## zinc-blende InSb
r2SCAN results
plasmonic figure of merit −ε′/ε″ at 250 nm: 0.22
R(250 nm): 48 %
daylight transmittance at a film thickness of 10 nm: 31 %
ΔR between polarizations at 250 nm: 0 points